Simulation summary

Cd$_{2}$Ge$_{3}$O$_{8}$ (space group C2/m) by r²SCAN shifted to the HSE06 gap -> refractive index at long wavelengths 1.90, electronic permittivity 3.60, refractive index at 589 nm 1.93, birefringence at long wavelengths 0.014, birefringence at 589 nm 0.014, Abbe number 40
C$_{12}$H$_{8}$Cu$_{2}$N$_{4}$S$_{3}$ (space group P2/c) by r²SCAN+rVV10 shifted to the HSE06 gap -> refractive index at long wavelengths 1.99, electronic permittivity 3.96, refractive index at 589 nm 2.10, birefringence at long wavelengths 0.396, birefringence at 589 nm 0.455, onset of direct absorption at 1 per μm 2.79 eV
monoclinic Sm$_{2}$SiO$_{4}$Te by r²SCAN shifted to the HSE06 gap -> refractive index at long wavelengths 2.26, electronic permittivity 5.11, refractive index at 589 nm 2.39, birefringence at long wavelengths 0.170, birefringence at 589 nm 0.224, onset of direct absorption at 1 per μm 3.24 eV
C$_{8}$H$_{8}$N$_{6}$O$_{3}$ (space group P$\bar{1}$) by r²SCAN+rVV10 shifted to the HSE06 gap -> refractive index at long wavelengths 1.85, electronic permittivity 3.41, refractive index at 589 nm 1.93, birefringence at long wavelengths 0.623, birefringence at 589 nm 0.756, Abbe number 13
MoCrO$_{3}$ (space group R$\bar{3}$) by r²SCAN+U shifted to the HSE06 gap -> refractive index at long wavelengths 2.51, electronic permittivity 6.28, refractive index at 589 nm 2.71, birefringence at long wavelengths 0.018, birefringence at 589 nm 0.029, Abbe number 7.3
YIrH6 (space group R-3m) by r²SCAN shifted to the HSE06 gap + SOC -> refractive index at long wavelengths 2.50, electronic permittivity 6.27, refractive index at 589 nm 2.63, birefringence at long wavelengths 0.061, birefringence at 589 nm 0.076, Abbe number 15
SnGaCaH (space group P3m1) by r²SCAN shifted to the HSE06 gap -> refractive index at long wavelengths 3.71, electronic permittivity 13.8, refractive index at 589 nm 4.92, birefringence at long wavelengths 0.586, birefringence at 589 nm 1.080, onset of direct absorption at 1 per μm 1.58 eV
BiGa(SeO3)3 (space group P212121) by r²SCAN shifted to the HSE06 gap -> refractive index at long wavelengths 1.94, electronic permittivity 3.78, refractive index at 589 nm 1.99, birefringence at long wavelengths 0.030, birefringence at 589 nm 0.031, Abbe number 30